Simulation summary

crystal; space group; theory; remark; result
HfCrAs(213̄1) surface; P6̄2m; DFT-r2SCAN; -; E_surf 1.6 J/m²
VTeF; Cmc2₁; r2SCAN+rVV10; -; net spin moment 0.2 μB/atom
Cu₂GaGe; Fm3̄m; DFT-r2SCAN; -; heat of formation 0.2 eV atom⁻¹
Ni₂MoO₆; P1; r2SCAN+U; -; bulk modulus K 80 GPa
BaCoPtO₄; P1; r2SCAN+U; -; "density ρ 7.96 g/cm3; formation energy ΔEcp relative to the most competing phases 78 meV atom⁻¹"
CeNb₂Sb₄; Pbcm; the learned potential PET-OMATPES, at its own relaxed structure and not DFT's; -; "MLIP-relaxed volume 25.25 Å³/atom; formation energy ΔEf with structures relaxed and evaluated by a machine-learned interatomic potential -0.431 eV atom⁻¹; formation energy with respect to competing phases, with relaxations and energies from the same ML interatomic potential 214 meV atom⁻¹"
BiNi₂TiO₆; C2; r2SCAN+U+rVV10; -; "maximum atomic magnetic moment μ_max 1.62 μ_B; spontaneous magnetization 0.00 T; energetic preference for ferromagnetism over the lowest-lying alternative ordering -25 meV per magnetic atom"
Si3O4N2H2; I-42d; derived from the RPA on the volume (on r2SCAN's orbitals); -; RPA mass density 2.24 g/cm3
Gd₂SnO₄; C2/c; r2SCAN+rVV10; -; "density ρ 7.52 g/cm3; formation energy ΔEcp relative to the most competing phases 99 meV atom⁻¹; atomisation energy per atom 6.40 eV atom⁻¹"
TlRuO₄; P2/c; DFT-HSE06; -; "maximum atomic magnetic moment μ_max 1.46 μ_B; spontaneous magnetization 0.00 T; energetic preference for ferromagnetism over the lowest-lying alternative ordering -56 meV per magnetic atom"
NaNi₃O₆; Pmm2; r2SCAN+U+rVV10; -; heat of formation -1.0 eV atom⁻¹
Cr3Mn3In2; P4mm; DFT-r2SCAN; the magnetic order is undecided; "maximum atomic magnetic moment μ_max 3.84 μ_B; spontaneous magnetization 0.04 T; modulus of the electron spin polarization P(EF) 3 %"
HgNb2O6; Pbcn; r2SCAN+rVV10; -; bulk modulus K 138 GPa
Sb₂Si₃S₆; I4̄3m; r2SCAN+rVV10; -; atomic volume 24 Å³/atom
SbO(BF₄); P2₁; r2SCAN+rVV10; -; "modulus of elasticity in shear 4 GPa; Young's modulus of elasticity 10 GPa"
Ti₃Ru₂Ir₃Si₂O₂₀; Cmmm; r2SCAN+U; -; "modulus of elasticity in shear 130 GPa; Young's modulus of elasticity 338 GPa"